First-principles data

Hf$_{2}$NiGe$_{2}$ [C2/m] was studied in DFT-r2SCAN, where its absorption cross section per unit volume of a small sphere in water from 400 to 700 nm equals 13 μm²/μm³ and its absorption cross section per unit volume of a small sphere in water from 700 to 1350 nm equals 5.1 μm²/μm³.